Al₂GeSe (space group I-42d, #122); r2SCAN; bulk modulus B 63 GPa
Al₂Hf₃ (space group P4₂/mnm, #136); r2SCAN; volume 19.6 Å³ per atom